Computed values

Compound  Space group  System  Method  Remark  Result
rhombohedral Sb2Te3  R-3m  C on Sb's site  DD-RSH-CAM  -  distance from the C atom to its nearest neighbour, Te (charge +1) 2.07 Å; displacement of the C atom from the lattice site (charge +1) 1.39 Å; distance from the C atom to its nearest neighbour, Te (charge 0) 2.09 Å; displacement of the C atom from the lattice site (charge 0) 1.41 Å; distance from the C atom to its nearest neighbour, Te (charge -1) 2.09 Å; displacement of the C atom from the lattice site (charge -1) 1.51 Å
trigonal tellurium  -  point defect C_Te  DFT-HSE06  -  distance from the C atom to its nearest neighbour, Te (charge 0) 2.01 Å; displacement of the C atom from the lattice site (charge 0) 1.28 Å; distance from the C atom to its nearest neighbour, Te (charge -1) 2.03 Å; displacement of the C atom from the lattice site (charge -1) 1.25 Å; distance from the C atom to its nearest neighbour, Te (charge -2) 2.02 Å; displacement of the C atom from the lattice site (charge -2) 1.14 Å
zinc telluride  F-43m  point defect C_Zn  DFT-HSE06  -  distance from the C atom to its nearest neighbour, Te (charge +2) 2.25 Å; displacement of the C atom from the lattice site (charge +2) 0.03 Å; distance from the C atom to its nearest neighbour, Te (charge +1) 2.32 Å; displacement of the C atom from the lattice site (charge +1) 0.02 Å; distance from the C atom to its nearest neighbour, Zn (charge -2) 1.92 Å; displacement of the C atom from the lattice site (charge -2) 2.55 Å
paratellurite (tellurium dioxide)  -  point defect C_O  DFT-HSE06  this charge state isn't settled  distance from the C atom to its nearest neighbour, Te (charge -2) 2.04 Å; displacement of the C atom from the lattice site (charge -2) 0.40 Å